Within HSE06 ΔSCF on r2SCAN+rVV10 geometries, a C atom (bonded to 3 H and C; 2.8 Å above the adsorbate-free surface's top heavy atom) of intact adsorbed SiMe3(NEt2) on surface of dried amorphous SiO<sub>2</sub>, with exposed Si atoms under strain and 1.4 free OH per square nanometre (coverage = 0.69/nm2) (remark: its lab check passed, but had no case like this; one small patch, and a learned potential made the glass; the surface is metastable, as it has a lower form) is found to have a core-level C 1s binding energy (from the vacuum level of the adsorbate-free surface, calibrated to one measured line) of 291.44 eV.